First-principles data

- Cr at the [1-210](20-21) STGB in hcp Ru (tilt axis [1-210], boundary plane (20-21)), one solute per 0.72 nm² of GB, occupying the Ru site that is most compressed: r2SCAN meta-GGA (remark: this method missed its lab check) segregation energy from a substitutional site in bulk Ru (negative if bound) -0.04 eV